DFT results

InAl5P3As3 [P3m1], neutral P-on-As antisite (site 1 of 3), 36-atom cell by GGA-PBEsol -> average DOS within approximately ±0.4 eV of the Fermi level 0.255 states/eV per atom
fluorite-type PtSn2, Al(Pt) defect, 1 in 8 by GGA-PBEsol (remark: doubtful) -> average DOS within approximately ±0.4 eV of the Fermi level 0.429 states/eV per atom